Computed values

Formula  Space group  System  Theory  Remark  Result
pristine cobalt (0001) substrate  -  Ga atom (in CH3Ga; bonded to C, and to 3 Co of the surface) of reacted GaMe3 (split into CH3Ga (on Co) and 2 × CH3 (on Co)), adsorbate coverage of 1.19 per nm²  RPBE ΔSCF on r2SCAN+rVV10 geometries  its lab check passed, but had no case like this; its calibration, in a metal, may not carry over; other products may be lower  core-level Ga 2p3/2 binding energy (from the Fermi level, calibrated to one measured line) 1116.31 eV
gaseous SeBr  -  name: selenium monobromide  ωB97X-D3(BJ)  -  Hirshfeld charge on the Se atom 0.03 e; Hirshfeld charge on the Br atom -0.03 e; Hirshfeld spin population on the Se atom 0.85; Hirshfeld spin population on the Br atom 0.15
beta-silicon nitride  #176  nitrogen-on-silicon antisite defect, charge -2, spin 1/2, about C1 symmetry, nucleus: N with 1 N at 1.43 Å and 2 Si at 1.73 to 1.78 Å, 1.43 Å from the atom with the most spin  r2SCAN on HSE06 geometries  -  quadrupole coupling eQVzz/h of ¹⁴N 4.20 MHz; net spin on the atom (in its Voronoi cell) 0.066 electrons
isolated slab of 8 cation layers cleaved from bulk α-Al₂O₃ (corundum, R3̄c) along the (0001) plane  -  Miller indices referred to a 4.8 × 4.8 × 13.0 Å cell, 1 HF adsorbed per 20 Å² surface cell on each side  LDA on r2SCAN+rVV10 geometries  not checked against measurements; sensitive to the arrangement of H  magnitude of the difference between its faces' vacuum levels 0.00 eV
AlN(0001), with NH2 on three in four of the top Al atoms and NH3 on the rest  -  Mo(CO)6 adsorbed, 1.00 nm² cell, gas at 10 Pa  transition-state theory on ωB97M-V//r2SCAN+rVV10  not checked against measurements; the polar slab has an unscreened field  log10 of the equilibrium fractional coverage by the intact molecule, ignoring reactions (250 °C) -8.6
4H-polytype SiC(0001̄) covered by H  -  reaction SiHCl(g) + H* → SiH2Cl* (insertion in a surface bond) at a surface C atom, slab model with a 0.98 nm² lateral cell  RPBE//r2SCAN+rVV10  not checked against measurements  adsorption energy before reaction (negative if bound) 0.08 eV; reaction energy (from the separated reactants to the product) -1.66 eV
oxygen vacancy near the a-HfO₂/a-Al₂O₃ interface  -  a-Al₂O₃ side, 1.0 Å from interface 2, local coordination 2 Al + 1 Hf  TASK  one site in one model; a metastable level in HSE06; not converged with the cell's size; a lower structure may be missing; the same calculation in HSE06 missed its lab check  transition level above valence band of amorphous HfO2 (+2/+1) 4.04 eV
diamond cubic silicon  -  vanadium on a lattice site  hybrid DFT (HSE06)  not converged with the cell's size; this method missed its lab check on levels  zero phonon line (electron capture at charge 0) 0.71 eV; relaxation energy (electron capture at charge 0) 0.18 eV; mean phonon energy (electron capture at charge 0) 36 meV; lower bound on the Huang Rhys factor (electron capture at charge 0) 5.1; classical barrier to nonradiative capture (electron capture at charge 0) 0.39 eV; emission peak if radiative (electron capture at charge 0) 0.53 eV
the Σ33 (554)[1-10] symmetric tilt grain boundary in bcc Ta  -  -  DFT (PBEsol)  the same calculation in r2SCAN missed its lab check  grain boundary energy 1.530 J/m²
gas-phase unimolecular decomposition of the VOCl₂ cation to VOCl + Cl⁺  -  -  ωB97M-V//ωB97X-D3(BJ)  not checked against measurements; unsure, as CCSD(T) disagrees  dissociation energy at 0 K 6.77 eV
reaction Mo((CH3)3CN)2(N(CH3)2)2* + H* → Mo((CH3)3CN)2(N(CH3)2)* + HN(CH3)2* on Mo/N-terminated β-Mo2N(001)  -  -  RPBE//rev-vdW-DF2  this method puts whole depositions too far uphill; the program warned about an electronic state  reaction energy (each species adsorbed separately) -0.82 eV
intermediate in the aqueous cleavage of the Ga-O bond of Ga(OH)2(H2O)-OIn(OH)2(H2O) (a cluster model of an oxide of In, Ga, Zn or Sn, such as IGZO or ITO) by F⁻  -  3 further explicit waters, etchant at 1 mol/L, a path on which the metal first binds the new group; at this point: with the bond whole and a new group other than water on the metal  B3LYP-D4/C-PCM  -  Ga-O distance (bond to the leaving group) 1.913 Å; Ga-F distance (new bond) 1.935 Å; angle between the new bond and the bond to the leaving group 93 degrees
C at the (20-21)[1-210] symmetric tilt grain boundary in hcp Ru  -  one solute atom per 0.72 nm²  DFT (r2SCAN)  not checked against measurements; the host has moments that may be an artifact  free-surface segregation energy from an interstitial site in bulk Ru (negative if bound) (solute at its most stable site on either fracture surface) -2.15 eV
the gas-phase ion-pair formation e⁻ + nPrOH → CH2CH2OH⁺ (rearranged) + CH3⁻ + e⁻  -  parent molecule: 1-propanol  CCSD(T)//ωB97X-D3(BJ)  not checked against measurements  thermochemical threshold energy at 0 K 10.15 eV
Cu atom inserted into amorphous TeO₂  -  defect charge +1, ensemble average over cells  DD-PBE0 on r2SCAN geometries  not checked against measurements; a learned potential made the glass  barrier to migrate 10 Å from its lowest site 0.95 eV
an adatom of Se on free-standing monolayer h-BN  -  -  hybrid DFT (HSE06)  such sites, shapes and spins missed their lab check  net spin moment (charge -1) 1 μB; distance from the Se atom to its nearest neighbour, B (charge -1) 2.24 Å; Bader charge of the Se atom (charge -1) -0.61 e